{"compound": "monoclinic Ti3Si5Ge", "space_group": "C2", "method": "vdW-DF-cx", "remark": "doubtful: it includes the strain energy of another functional's geometry", "mixing enthalpy with respect to P6222 TiSi2 and P6222 TiGe2 [meV/atom]": 12.35}